compound, system, theory, remark, nuclear quadrupole coupling constant C_Q of ⁷¹Ga [MHz]
amorphous In-Ga oxide (In:Ga = 1:5), "Ga atom (bonded to 4 O; 3.35 Å from the defect) at interstitial H (charge -1; as H on metal; nearest metals Ga at 1.5 Å, Ga at 2.7 Å, Ga at 2.9 Å, In at 3.2 Å and Ga at 3.3 Å)", LAK on r2SCAN geometries, such values missed their lab check; a learned potential made the glass; usually not the lowest form at this charge; includes a lasting rearrangement of the glass, 33.9